Within r2SCAN meta-GGA, ScBi₂O₄I (P4/mmm) is found to have an ε∞ (r2SCAN) of 6.32.
Within r2SCAN meta-GGA, ZrZnK₂Se₃S (Cm) is found to have an ε∞ (r2SCAN) of 6.01.
BaCaSi (P4/nmm) was studied in r2SCAN meta-GGA, where its ε∞ (r2SCAN) equals 15.45.
Within r2SCAN meta-GGA, Nb₂Zr₂SrBa₃O₁₂ (P3̄) is found to have an ε∞ (r2SCAN) of 5.23.
MgSrTe₂ (P3̄m1) was studied in r2SCAN meta-GGA, where its ε∞ (r2SCAN) equals 6.52.
YWB4 (Pbam) was studied in r2SCAN meta-GGA, where its ε∞ (r2SCAN) equals 29.15.
Within r2SCAN meta-GGA, KCsSi₂ (I4₁/acd) is found to have an ε∞ (r2SCAN) of 5.98.
Pb3Zr2TiO9 (P3m1) was studied in r2SCAN meta-GGA, where its ε∞ (r2SCAN) equals 5.94.
Within r2SCAN meta-GGA, SrLiAs (P6̄m2) is found to have an ε∞ (r2SCAN) of 7.57.
Within r2SCAN meta-GGA, Ag₅YTe₄ (P2/c) is found to have an ε∞ (r2SCAN) of 11.65.
Cu₃Lu₃Sb₄ (I4̄3d) was studied in r2SCAN meta-GGA, where its ε∞ (r2SCAN) equals 23.34.
Rb2CaZn2Si2H10 (P-1) was studied in r2SCAN meta-GGA, where its ε∞ (r2SCAN) equals 3.40.